DFT results

Formula	Symmetry	System	Functional	Surface energy γ [J/m^2]
(11-1)-oriented CaNbP2O8 surface	C2/m, monoclinic	terminated by a half layer of CaO2, with O beneath	r2SCAN	0.63
HfMnSb2	P-3m1	(01-11) surface, ending in half a plane of Mn over Sb	r2SCAN	0.85
VNiGe	Pnma	(210) surface, ending in Ge over V	r2SCAN	1.80
(111)-oriented beta-osmium tetraphosphide surface	P-1, triclinic	P-terminated, with P and Os beneath	r2SCAN	1.35
(001)-oriented RhRu2LaB2 surface	Cmmm, orthorhombic	terminated by a half layer of LaB2, with Ru2Rh beneath	r2SCAN	2.14
potassium hexabromoselenate(IV)	P4/mnc, tetragonal	(201) surface, terminated by a half layer of Br, with a half layer of Br, a half layer of K2Br2, a half layer of Br, Se, a half layer of Br and K2Br2 beneath	r2SCAN+rVV10	0.18
γ′-Fe4N	Pm-3m	(110) surface, ending in half a plane of Fe over Fe2N	r2SCAN	2.15
(111)-oriented Sc4PSe2S surface	P2/m, monoclinic	Sc4PSe2S-terminated, with Sc4PSe2S beneath	r2SCAN	0.66
(0001)-oriented D019 PtCo3 surface	-	PtCo3-terminated, with PtCo3 beneath	r2SCAN	2.10
(112)-oriented AgPdSrGe2 surface	I-4m2, tetragonal	Ge-terminated, with SrPdAg beneath	r2SCAN	0.83
(01-2)-oriented Zr3Gd4O12 surface	P-1, triclinic	terminated by 2 O, with O beneath	r2SCAN	0.92
BaNiS2	P4/nmm	(001) surface, ending in S over Ba	r2SCAN	0.33